tetragonal Pd2Zn intermetallic (No. 139), spin-orbit: if heavy
functional: r²SCAN
r2SCAN resistivity of a square wire of width 8 nm at 300 K, including any spin-orbit correction: 12.9 μΩ cm

orthorhombic cadmium arsenide CdAs (No. 61)
functional: r2SCAN+rVV10
cell volume per atom: 23.5 A^3/atom

rhombohedral Ca3SiO5 (No. 160)
functional: r²SCAN
fraction of the positive contribution to thermal expansion canceled by modes with negative Grüneisen parameters at 300 K (r2SCAN): 4 %
αV/3 at 300 K (r2SCAN, full QHA): 9.7 10⁻⁶/K

monoclinic MoTeCl2O2F4 (No. 8)
functional: r2SCAN+rVV10
D_calc: 3.76 g/cm³
cohesion energy: 3.98 eV per atom

rhombohedral Eu2Ag6Zn3In8 intermetallic (No. 166)
functional: r2SCAN, at 300 K with vibrations
r2SCAN volume at 300 K including vibrational effects: 21.60 A^3/atom

Cd2InAsS2 (Pmn21), (100) surface
functional: r²SCAN
E_surf: 0.49 J m⁻²

MgTi2O4 (P41)
functional: r2SCAN+U
modulus of rigidity: 65 GPa
E-modulus: 173 GPa

cubic lanthanum scandium aluminum oxide La3Sc2Al3O12 (No. 230), temperature: 200
functional: Boltzmann equation in r2SCAN
mean relative phonon linewidth at 200 K (BTE, r2SCAN): 0.77 %

trigonal gallium aluminum arsenide GaAl4As5 (No. 156)
functional: DD-r2SCANH with spin-orbit coupling
calculated band gap: 2.25 eV

Cd2AsBr (I-42d)
functional: HSE06
calculated minimum direct energy gap: 1.46 eV

tetragonal AlBeCdCuTe4 (No. 82)
functional: r2SCAN+rVV10
cell volume per atom: 27.4 A^3/atom

Sc12C5S7 (C2/m)
functional: r²SCAN
D_calc: 3.65 g/cm³
formation energy with respect to competing phases: -6 meV atom⁻¹
cohesion energy: 6.13 eV per atom
D(EF): 0.17 per eV per atom